Calculated properties

r2SCAN predicts that Mg5Ag4In [P4/mmm] has a Drude plasma energy ħΩ_p of 7.13 eV, a Fermi-surface rms average of v_F of 11.3 ×10⁵ m/s, a figure of merit ρ_0λ of 11.8 ×10⁻¹⁶ Ω m², a minimum plasma frequency of 6.52 eV, a largest intraband plasma frequency of 7.42 eV and a resistivity scaling figure of merit ρλ for the best axis of 10.9 ×10⁻¹⁶ Ω m².

r²SCAN shifted to the HSE06 gap + spin-orbit coupling predicts that RbTl2YCl6 [R3] has a refractive index in the long-wavelength limit of 1.80, a high-frequency dielectric constant ε_∞ of 3.24, a n(589 nm) of 1.84, a Δn(λ → ∞) of 0.031, an optical anisotropy Δn (589 nm) of 0.035 and an Abbe coefficient of 26.

r2SCAN predicts that La2Rh3PtSi4 [P-4m2] has a D(E_F) of 0.54 per eV per atom.

r2SCAN gives Ce2SbON [I-4m2] an electron effective mass in the ab plane of 33 m0 and a conduction-band effective mass along c of 22 m0.

r2SCAN gives Y5Ni2Si [I4/mcm] an intensity reflection coefficient at 450 nm of 47 %, an intensity reflection coefficient at 550 nm of 54 %, an intensity reflection coefficient at 633 nm of 56 % and an intensity reflection coefficient at 650 nm of 56 %.

r2SCAN gives Pd6Au2Si [Amm2] a theoretical fundamental gap including spin–orbit effects of 0.00 eV.

r2SCAN gives Mg6Ag10Zn [P-31m] an absorption cross section per particle volume (C_abs/V) for a small sphere immersed in water, 400 to 700 nm of 16 μm²/μm³ and an absorption cross section per particle volume (C_abs/V) for a small sphere immersed in water, 700 to 1350 nm of 1.5 μm²/μm³.

r2SCAN gives La2AlCrS6 [P2_1/c] a ratio of bulk to shear moduli (K/G) of 2.22, a longitudinal sound velocity of 5.58 km s⁻¹, a v_t of 2.96 km s⁻¹, an average speed of sound of 3.31 km s⁻¹, a Debye temperature T_D of 359 K and a minimum lattice thermal conductivity κ_min of 0.85 W/m·K.

r2SCAN predicts that LaCo2C2 [I4/mmm] has a CIE 1976 lightness of 78, an a* value of 0.00, a b* value of 5 and a CIE 1976 a,b chroma of 5.

r2SCAN gives Sr3Cu2Ge3 [Cmcm] an unscreened Drude plasma energy of 2.54 eV, a lowest principal unscreened plasma frequency of 1.31 eV, a lowest bulk plasmon energy of 12.30 eV, a total solar absorptance of an opaque surface of 54 %, a visible light transmission (VLT) through a 10 nm film of 32 % and a spectral width of the indefinite-permittivity range of 0.17 eV.

r2SCAN predicts that AgMnIrO6 [P-31c] has an EFG V_zz (Ag) of 2.81 ×10²¹ V/m², a (V_xx − V_yy)/V_zz at the Ag site of 0.00, an EFG V_zz (Mn) of 0.66 ×10²¹ V/m², a (V_xx − V_yy)/V_zz at the Mn site of 0.00, a Mn NQCC (absolute value) of 5.23 MHz and a highest Mn NQR frequency of 1.57 MHz.

r²SCAN+rVV10 shifted to the HSE06 gap gives Rb2LiRhBr6 [P-3m1] a real part of the refractive index at 589 nm with the electric field perpendicular to c of 2.05 and a RI at 589 nm (along c) of 2.02.

r2SCAN gives Ca2PtO4 [Pbam] an incompressibility of 132 GPa.

r2SCAN gives In2CrTeO8 [Cmmm] a formation enthalpy of -1.6 eV atom⁻¹.

r2SCAN gives CuAu6Sn [P4/mmm] an electron occupation of the 3d subshell per copper atom of 9.8, an occupied Cu 3d band center relative to the Fermi level of -2.29 eV, an electron occupation of the 5d subshell per gold atom of 9.7, an occupied Au 5d band center relative to the Fermi level of -4.61 eV, an electron occupation of the 5s subshell per tin atom of 1.7 and an occupied Sn 5s band center relative to the Fermi level of -7.37 eV.

r2SCAN gives Ba3InB9O18 [P6_3/m] an electron effective mass in the ab plane of 0.77 m0 and a conduction-band effective mass along c of 0.51 m0.